Simulation summary

Crystal	Symmetry	Case	Method	Remark	Result
magnesium metal	I4/mmm	-	DFT-r2SCAN	in this method it relaxed into a higher symmetry; the lattice has imaginary phonons at 295 K in one or more functionals	length of lattice vector a 3.179 Å; unit-cell parameter c 4.498 Å
wurtzite GaN co-doped with Mg (8.33% of cation sites) and Ti (8.33% of cation sites)	-	0 GPa, Ga40Mg4Ti4N48 quasirandom supercell, single configuration	DFT (LDA)	not checked against measurements	unit-cell dimension a 3.179 Å; c lattice parameter 5.137 Å
Al0.75Sc0.25N, layered hexagonal, buckling suppressed by constraint, Ga dopant on 16.7% of cation sites	-	0 GPa, Al28Sc12Ga8N48 quasirandom supercell, single configuration	DFT-PBEsol	-	unit-cell dimension a 3.406 Å; c lattice parameter 4.309 Å
perovskite cell of 8 CaTiO3 units with co-substitution of 1 Ca by Y and 1 Ti by Al	-	SQS, no configurational averaging, zero stress, space group: P1, pseudocubic axes: a ≤ b ≤ c	DFT-PBEsol	not checked against measurements	length of lattice vector a 3.780 Å; lattice parameter b 3.793 Å; unit cell parameter c 3.802 Å; volume per formula unit 54.50 Å³; average cation–anion–cation bond angle between linked octahedra 153.3 degrees; maximum lattice angle deviation from 90° 1.2 degrees
anatase TiO2 with 1 In for Ti and 1 F for O in 8 formula units	-	lowest arrangement found, stress-free, space group Cmm2, the ideal anatase cell's axes a ≤ b	DFT (LDA)	not checked against measurements	length of lattice vector a 3.751 Å; lattice parameter b 3.762 Å; unit cell parameter c 9.862 Å; volume per formula unit 34.79 Å³
TiO2 in the rutile structure with Al on 1 of the Ti sites and H on 1 of the interstitial sites in 8 formula units	-	lowest-energy arrangement identified, zero stress, space group P1, ideal rutile cell setting with a ≤ b	DFT-PBEsol	not checked against measurements	length of lattice vector a 4.526 Å; lattice parameter b 4.648 Å; unit cell parameter c 2.935 Å; volume per formula unit 30.87 Å³; maximum lattice angle deviation from 90° 0.8 degrees
Al6Re	Cmcm	-	RPBE	-	length of lattice vector a 7.6765 Å; lattice parameter b 6.6604 Å; unit-cell parameter c 9.1184 Å
Al0.75Sc0.25N, layered hexagonal, buckling suppressed by constraint, Ga dopant on 50% of cation sites	-	0 GPa, Ga24Sc12Al12N48 quasirandom supercell, single configuration	DFT-r2SCAN	-	unit-cell dimension a 3.412 Å; c lattice parameter 4.478 Å